First-principles data

Q: What does PBE0-D3(BJ) give for the gas-phase reaction InH2(OEt) → InH(OEt) + H (remark: not checked against measurements)?
A: The bond dissociation energy at 298 K (as an enthalpy) is 277.8 kJ mol⁻¹ and the reaction entropy ΔS_r (298 K, 1 bar) is 115 J/(mol K).

Q: What does ωB97M-V//PBE0-D3(BJ) give for the gas-phase reaction AuMe(C2H4) → AuMe + C2H4 (remark: this method missed its lab check)?
A: The bond dissociation energy at 298 K (as an enthalpy) is 115.8 kJ mol⁻¹, the Gibbs energy change on reaction at 298 K and 1 bar is 76 kJ mol⁻¹, the Gibbs energy change on reaction at 500 K and 1 bar is 48 kJ mol⁻¹ and the Gibbs energy change on reaction at 700 K and 1 bar is 21 kJ mol⁻¹.

Q: What does r2SCAN-D4//PBE0-D3(BJ) give for the gas-phase reaction TaCl4(NC4H8) → TaCl4 + NC4H8 (NC4H8: pyrrolidino) (remark: not checked against measurements)?
A: The bond dissociation energy at 298 K (as an enthalpy) is 301.3 kJ mol⁻¹.

Task: estimate the CCSD(T)//PBE0-D3(BJ) result for the gas-phase reaction Mo(CO)5(PF3) → Mo(CO)4(PF3) + CO.
Answer: bond dissociation energy at 298 K (as an enthalpy) 163.0 kJ mol⁻¹